DFT results

Formula	Space group	Case	Method	Remark	Result
amorphous InZnO_x (In/Zn = 2/1)	-	O atom (bonded to 4 In; 3.24 Å from the defect) at interstitial H (charge -1; as a hydroxyl; nearest metals In at 2.5 Å, Zn at 2.5 Å, In at 2.6 Å, In at 2.7 Å and In at 3.0 Å)	r2SCAN	such values missed their lab check; a learned potential made the glass; it may ionize in a larger cell; metals trap two of the electrons, and in HSE06 such forms are almost never as stable as charge +1	nuclear quadrupole coupling constant C_Q of ¹⁷O -1.59 MHz; electric-field-gradient (EFG) asymmetry η 0.44
reactant complex of the gas-phase ligand exchange Ir(cod)Cp + AlH3 → IrH(cod) + AlH2Cp	-	singlet; cod: 1,5-cyclooctadiene	ωB97X-D3(BJ)	-	S − ΣS(free reactants) at 298 K, 1 bar -167.8 J/(mol K); Ir–Al bond length (additional bond between the reactants) 2.74 Å; Mayer bond order of the additional Ir–Al bond between the two reactants 0.37; Hirshfeld fragment charge (first reactant) 0.39 e
V_O–N complex near the a-HfO$_{2}$/a-In$_{2}$O$_{3}$ interface	-	depth in a-HfO$_{2}$ = 2.0 Å, relative to interface 1	HSE06	one site in one model; the defect moves or rebonds away from this site	total spin magnetisation in charge state +4 1 μ_B; shortest bond length of the N atom, to O, charge state +4 1.326 Å; atomic charge of N in the intrinsic atomic orbital basis, charge state +4 0.11 e; largest atomic Hirshfeld spin population, on N, charge state +4 0.54 μ_B
HCl/Cu$_{2}$O(111) (14.5 molecules nm⁻² adsorbed on the clean surface)	-	1.24 nm² slab cell	r2SCAN+rVV10	a rebuilt layer, which a real surface needn't reach	mean net atomic charge (Bader) before modification, surface O that gains 2 added H neighbours -1.14 e; mean net atomic charge (Bader) after modification, surface O with 2 added H neighbors -1.22 e; pre-modification average O–Cu back-bond distance (bonds that remain unbroken) at surface O sites that bind 2 added H 1.869 Å; mean d(O–Cu) of intact back bonds, post-modification, surface O with 2 added H 1.897 Å
polar orthorhombic Pca21 phase of ZrO$_{2}$ in which aluminum replaces 12.5% of the cations, filling consecutive cation planes normal to c one at a time, and 3.12% of the oxygen atoms are removed for charge balance	-	σ = 0, Zr$_{28}$Al$_{4}$O$_{62}$ supercell	r2SCAN+rVV10	not checked against measurements; the polar phase is strongly distorted	average ion-clamped dielectric constant ε$_{∞}$ 4.79
bare Ru(0001) slab	-	C atom (bonded to 2 C and 2 Co) of intact adsorbed dicobalt hexacarbonyl tert-butylacetylene, adsorbate coverage of 0.63 per nm²	r2SCAN ΔSCF on r2SCAN+rVV10 geometries	not checked against measurements; partly dissociated, with a bond stretched by over 18%	core-level C 1s binding-energy shift (relative to C bonded to 2 C and 2 Co in gaseous CCTBA, after adding the adsorbate-free surface's work function) -2.06 eV; initial-state part of the C 1s shift (relative to C bonded to 2 C and 2 Co in gaseous CCTBA, after adding the adsorbate-free surface's work function) 0.35 eV; final-state (screening) part of the C 1s shift (relative to C bonded to 2 C and 2 Co in gaseous CCTBA, after adding the adsorbate-free surface's work function) -2.41 eV
monoclinic zirconium oxide	No. 14	niobium-carbon pair (Nb$_\text{Zr}$–C$_\text{O}$), charge 0, spin 1/2, on the O site with 4 Zr at a mean 2.21 Å, about C1 symmetry, nucleus: O with 3 Zr at 2.05 to 2.17 Å, 2.95 Å from the atom with the most spin	PBEsol on HSE06 geometries	this charge is never the stable one	¹⁷O isotropic hyperfine coupling constant -5.14 MHz; anisotropic ¹⁷O hyperfine coupling constant b (A∥ = a + 2b) -3.62 MHz; ¹⁷O quadrupole coupling constant -0.53 MHz; N↑ − N↓ in the atom's Voronoi cell 0.026 electrons
O interstitial at the SiO$_{2}$/Si$_{0.75}$Ge$_{0.25}$(001) interface (Si$_{0.75}$Ge$_{0.25}$ strained to Si)	-	2.4 Å into the amorphous SiO2 from interface 1, bonded to 2 Si at charge 0, bonded to 2 Si at charge -2, Fermi level at the VBM of Si0.75Ge0.25, against O2 molecules	r2SCAN	one site in one model; its depth differs with its charge; not checked against measurements	ΔH$_{f}$ (q = -2) 1.38 eV